Simulation summary

crystal; space group; method; bulk modulus B0 [GPa]
HP3-silicon(IV) sulfide; -; vdW-DF3-opt2; 31
Ba2ScTiO6; Fm-3m; HSE06 hybrid DFT; 152
IrIBr2; C2; rVV10; 25
HfZrTi2N4; R-3m; PET-OMat-S (machine-learned potential); 249
CuC2N3; Cmcm; MACE-MPA-0+D3(BJ) (machine-learned potential); 33
PtPdAgGa; P4mm; PET-OMAD-S (machine-learned potential); 161
PtNiGa; C2/m; MACE-MPA-0 (machine-learned potential); 179
Nb2MoCo; Fm-3m; SevenNet-l3i5 (machine-learned potential); 190